Ba (space group Im-3m) by PBEsol → average DOS within approximately ±0.4 eV of the Fermi level 1.404 states/eV per atom, Drude ħω_p (rms average over x, y and z) 3.049 eV, ρ × λ (directional average) 22.51 10⁻¹⁶ Ω m²